Simulation summary

With HSE06 ΔSCF on r²SCAN geometries, we obtain for a metal with a share of the trapped electrons at an O vacancy holding one H (charge -1; with two electrons trapped on metals) in amorphous oxide with a metal composition of In:Ga:Zn = 5:1:6 (remark: not checked against measurements; a learned potential made the glass; without the cell's charged background, about 0.2 eV higher per unit of positive charge; most sites may ionize in a larger cell; most sites are probably less stable than at charge +1) a Zn 2p binding energy minus its mean value in the defect-free film (averaged over 5 Zn sites) of -0.34 eV, a Zn 2p XPS binding-energy shift from the element's average in the defect-free film (lowest of 5 sites occupied by Zn) of -0.56 eV and a Zn 2p BE shift vs. the defect-free film's Zn mean (highest of 5 sites occupied by Zn) of -0.07 eV.
With r2SCAN meta-GGA, we obtain for O-vacancy defect in a-In-Ga-Zn-O of metal composition In:Ga:Zn = 1:3:2 (atomic) (168-atom cell, configuration 2, Fermi energy at the conduction band edge, ½O2 reference) (remark: a learned potential made the glass; not checked against measurements; corrected for the glass's own relaxation) a lowest defect formation energy over all sites, charge state +2 of 2.31 eV.
With optB88-vdW//rev-vdW-DF2, we obtain for AlH(CH3) on copper-covered, Al-terminated θ-CuAl2(001) (Cu coverage 21.9 nm⁻²) (1.46 nm² surface supercell) (remark: the same calculation in rev-vdW-DF2 missed its lab check on clean surfaces; the surface itself rearranges; a bond is so stretched that an adsorbate may be little more than its pieces; the layer rearranges into a lower form than its reference; an adsorbed state may be short-lived; the layer has a lower arrangement that the search missed; the layer is metastable) a formation energy relative to Al(s) and CH4(g) of -1.07 eV and an adsorption energy relative to that on the clean surface (positive = destabilized) of -0.85 eV.
Calculations on the gas-phase dissociative ionization e⁻ + TeH(NEtMe) → TeH⁺ + NEtMe + 2 e⁻ with r²SCAN-D4//ωB97X-D3(BJ) (remark: not checked against measurements) yield a 0 K thermochemical limit for the reaction of 10.48 eV.